DFT results

[r2SCAN meta-GGA] a-InGaZnO₄ obtained at a quenching rate of 270 K ps⁻¹, O atom (bonded to 1 In, 1 Ga and 1 Zn at 1.80 to 2.06 Å), no defects, quench #1 (remark: such values missed their lab check; a learned potential made the glass): NQCC C_Q for ¹⁷O = 5.10 MHz, η (EFG) = 0.38
[LAK on r²SCAN geometries] amorphous InGaZnO_x (In/Ga/Zn molar ratio 3/1/2), O atom (bonded to 4 In at 2.12 to 2.26 Å), no defects, quench #7 (remark: such values missed their lab check; a learned potential made the glass): NQCC C_Q for ¹⁷O = -1.33 MHz